TiTaSn₄ (space group I4/mcm, no. 140), point defect Mo_Ti, 1 in 4 / HSE06 / substitution energy: 1.26 eV
Ti₆Rh₇Al₁₆ (space group Fm3̄m, no. 225), point defect Ni_Rh (site 1 of 2), 1 in 7 / PBEsol / substitution energy: 0.53 eV
CuPS₃ (space group P4₂/mnm, no. 136), point defect Te_S (2-fold site), 1 in 24 / PBEsol / substitution energy: 0.79 eV
CaRhGe₃ (space group I4mm, no. 107), point defect Mg_Ca, 1 in 5 / r2SCAN / substitution energy: 2.27 eV
scheelite-type ScVO₄, point defect Re_V, 1 in 8 / r2SCAN (remark: doubtful: two programs disagree under PBEsol) / substitution energy: 4.21 eV
MnAl₆ (space group Cmcm, no. 63), point defect Ge_Mn, 1 in 6 / r2SCAN / substitution energy: 2.72 eV
Ti5Te4 (space group I4/m), Cl substituting for Te, 1 in 12 / PET-MAD-S 1.6 (machine-learned potential) / substitution energy: 0.16 eV
SrHgPb (space group Cmc2₁, no. 36), point defect La_Sr, 1 in 8 / HSE06 / substitution energy: -0.07 eV